DFT results

DFT (PBEsol) gives SiZrCN (P4/mmm) a softest optical mode frequency at q = 0 (negative if unstable) of -279.6 cm-1.

PET-MAD-S 1.6 (machine-learned potential) predicts that a sheet of indium monoselenide (both in-plane lattice constants changed by +1%) has a softest optical mode frequency at q = 0 (negative if unstable) of 33.32 cm-1.

SevenNet-l3i5 (machine-learned potential) predicts that tetragonal nickel oxide (P4₂/mmc, no. 131) ([100] axis strained uniaxially by +1%) has a softest optical mode frequency at q = 0 (negative if unstable) of 111.1 cm-1.

DFT (PBEsol) gives trigonal cadmium magnesium telluride CdMgTe₂ (P3m1, no. 156) a softest optical mode frequency at q = 0 (negative if unstable) of 31.48 cm-1.